First-principles data

Task: estimate the r2SCAN+rVV10 result for orthorhombic Cs₂Ag₂ZrSe₄ (cesium silver zirconium selenide) (No. 21).
Answer: nearest neighbours (Zr–Se) 2.55 Å, nearest neighbours (Ag–Se) 2.67 Å and nearest neighbours (Cs–Se) 3.68 Å

Task: estimate the r2SCAN result for monoclinic Rb₃Np(PO₄)₂ (No. 12).
Answer: formation energy -2.69 eV/atom